{"compound": "cubic Cu", "space_group": "#225", "system": "solute element Sn at the (100)-oriented free surface, (9 -1 1) vicinal without reconstruction, 11.4 Å wide terraces separated by steps running along [011], Sn–Sn spacing 7.6 Å parallel to the steps, with respect to Sn replacing an outermost-layer Cu atom midway between steps", "method": "RPBE on rescaled PBEsol geometries", "remark": "not checked against measurements", "site energy of the solute embedded in the step edge in place of one copper atom [eV]": -0.10, "substitutional site energy at a surface-layer Cu position at the step bottom [eV]": 0.31, "relative energy of the step-bound adatom configuration (additional Cu atom taken at the bulk energy per atom) [eV]": 0.08, "E_site (solute adatom on the terrace, μ_Cu = E_bulk per atom) [eV]": 0.38}
{"compound": "cubic Ge", "space_group": "#227", "system": "Li interstitial at the (111) CTB, +1 charge state, referenced to its preferred site in the bulk", "method": "r2SCAN (VASP)", "remark": "not checked against measurements; the reference site may not be converged", "site energy at 0.0 Å from the fault center with 6 Ge neighbors [eV]": -0.095, "site energy at 0.0 Å from the fault center with 2 Ge neighbors [eV]": 0.426, "site energy at 1.6 Å from the fault center with 6 Ge neighbors [eV]": 0.456, "site energy at 2.9 Å from the fault center with 4 Ge neighbors [eV]": -0.024, "site energy at 3.7 Å from the fault center with 4 Ge neighbors [eV]": -0.015, "site energy at 7.0 Å from the fault center with 4 Ge neighbors [eV]": 0.001}
{"compound": "cubic InAs", "space_group": "#216", "system": "sodium interstitial at an intrinsic-type stacking fault with (111) fault plane, charge q = +1, vs. its ground-state bulk site on the polar fault's lower-energy side", "method": "HSE06 on r2SCAN geometries (VASP)", "remark": "not checked against measurements; uncertain by about 0.005 eV from the potential step across the fault", "E_site (1.7 Å from the fault midplane toward the cation face, neighbors: 3 As + 3 In) [eV]": -0.250}
{"compound": "cubic SiC", "space_group": "#216", "system": "P_C at the (111) intrinsic stacking fault, charge state +1, relative to its bulk site on the lower-energy side of the polar fault", "method": "r2SCAN (VASP)", "remark": "not checked against measurements; uncertain by about 0.01 eV from the potential step across the fault", "segregation energy E_seg (negative if favourable) in locally hexagonal stacking, 0.3 Å from the fault centre on the anion-face side [eV]": 0.151, "E_site at d = 2.2 Å from the fault center (cation-face side, hexagonal layer) [eV]": 0.006, "relative energy of the site in a cubic-stacked layer 2.8 Å from the fault centre towards the anion-terminated face [eV]": 0.236, "segregation energy in a cubic-stacked layer 4.7 Å from the fault centre towards the cation face [eV]": -0.034, "segregation energy in a cubic-stacked layer 12.3 Å from the fault centre towards the cation face [eV]": -0.002}
{"compound": "Ag", "space_group": "Fm-3m", "system": "Ir on Ag's site at the intrinsic stacking fault on (111), relative to its site in the bulk", "method": "PBEsol on rescaled r2SCAN geometries (VASP)", "remark": "not checked against measurements", "segregation energy in a hexagonally stacked layer 1.2 Å from the fault centre [eV]": 0.059, "site energy ΔE in a cubic (ABC) stacking environment, 3.6 Å from the central plane of the planar defect [eV]": 0.021, "site energy ΔE in a cubic (ABC) stacking environment, 5.9 Å from the central plane of the planar defect [eV]": 0.000}
{"compound": "GaP", "space_group": "F-43m", "system": "S on P's site at the intrinsic stacking fault on (111), charge +1, relative to its site in the bulk on the polar fault's lower-energy side", "method": "HSE06 on r2SCAN geometries (VASP)", "remark": "not checked against measurements; uncertain by about 0.005 eV from the potential step across the fault", "segregation energy E_seg (negative if favourable) in locally hexagonal stacking, 0.4 Å from the fault centre on the anion-face side [eV]": -0.011, "E_site at d = 2.8 Å from the fault center (cation-face side, hexagonal layer) [eV]": -0.011}
{"compound": "cubic Ru", "space_group": "#225", "system": "Cu_Ru at the (111) intrinsic stacking fault, referenced to the corresponding site in the bulk crystal", "method": "RPBE on rescaled r2SCAN geometries (VASP)", "remark": "not checked against measurements", "segregation energy in a hexagonally stacked layer 1.1 Å from the fault centre [eV]": 0.303, "site energy ΔE in a cubic (ABC) stacking environment, 3.2 Å from the central plane of the planar defect [eV]": 0.055, "site energy ΔE in a cubic (ABC) stacking environment, 5.4 Å from the central plane of the planar defect [eV]": -0.063}
{"compound": "cubic AlSb", "space_group": "#216", "system": "helium interstitial at an intrinsic-type stacking fault with (111) fault plane, 0 charge state, referenced to its preferred site in the bulk", "method": "PBEsol on rescaled r2SCAN geometries (VASP)", "remark": "not checked against measurements", "relative defect energy ΔE at a site with 3 aluminum and 3 antimony neighbours, 2.0 Å from the fault mid-plane on the anion-face side [eV]": -0.111}